DFT results

As1 Ca2 Ni4 P3 (space group P-4m2) by r²SCAN => K0 124 GPa
WPd6Pt2 (space group C2/m) by r²SCAN => mean Bader charge on tungsten atoms 1.36 e, mean Bader charge on palladium atoms -0.09 e, mean Bader charge on platinum atoms -0.42 e